Compound, Functional, Remark, Valence offset (film less substrate) [eV], Conduction offset (film less substrate) [eV]
SnO(001) on a Ba2ZrO4(001) substrate, r²SCAN+rVV10 with HSE06 band edges, -, 0.745, -3.62
YPtSb(110) on a CuInSe2(110) substrate, r²SCAN+rVV10 with HSE06 band edges, -, 0.903, 0.804
BaSiN2(010) on a hexagonal MoS2(0001) substrate, r²SCAN+rVV10 with HSE06 band edges, -, 0.497, 3.19
"Ba2ZnN2(001) on a WSe2(0001) substrate, lattice match 2", r²SCAN+rVV10 with HSE06 band edges, -, 0.720, 0.488
PbSe(110) on a RbHoS2(10-14) substrate, r²SCAN+rVV10 with HSE06 band edges, 4f levels left out, 1.17, -1.68
Cs2TeCl6(110) on a CuGaS2(110) substrate, r²SCAN+rVV10 with HSE06 band edges, -, -1.99, -0.983
cubic GeTe(100) on a PrOBr(001) substrate, r²SCAN+rVV10 with HSE06 band edges, 4f levels left out, 3.50, -1.60
Ca2Ge(001) on a SrO(100) substrate, r²SCAN+rVV10 with HSE06 band edges, -, 3.64, -0.439
I41/amd Mg2NF(001) on F-43m InP(100), r²SCAN+rVV10 with HSE06 band edges, -, -0.981, 1.31
InTaO4(010) on a CuInSe2(101) substrate, r²SCAN+rVV10 with HSE06 band edges, -, -2.61, 2.00
SrTiN2(001) on a CuSbS2(001) substrate, r²SCAN+rVV10 with HSE06 band edges, -, 1.06, 1.34
6H SiC(0001)B on P63/mmc MoTe2(0001), r²SCAN+rVV10 with HSE06 band edges, -, -0.0816, 1.62